Computed values

Ba$_3$Sr$_2$Pt intermetallic [Immm], (100) surface, 8.8 Å slab; r2SCAN; WF: 2.43 eV
Ru$_5$Pt intermetallic [P$\bar{6}$m2], (11$\bar{2}$0) surface, 8.1 Å slab; LDA; WF: 4.74 eV
Au1 S2 Sb2 [P2$_1$/m], 2D slab, 2L; r2SCAN+SOC (remark: doubtful); WF: 5.28 eV
Pt$_4$Ni$_4$Ga intermetallic, (100) slab, roughly 8 angstroms thick, using the ordered phase's crystallographic axes; MS1 (remark: doubtful); WF: 4.62 eV